## CaYNi4 (F-43m)
r²SCAN results
real part of the dielectric function at 633 nm: -7.0
imaginary part of the relative permittivity at 633 nm: 17

## V5Cr4Zn (P4/mmm)
r²SCAN results
product of resistivity and electron mean free path along the least favourable axis: 52.9 ×10⁻¹⁶ Ω m²